crystal	space group	case	method	calculated direct band gap [eV]	energy relative to the unstrained structure [meV per atom]	uniaxial stress (tension positive) [GPa]
Cu₂HfSSe₂	C2/m	ε_[010] = +1.2%, uniaxial	HSE06	1.767	0.653	0.998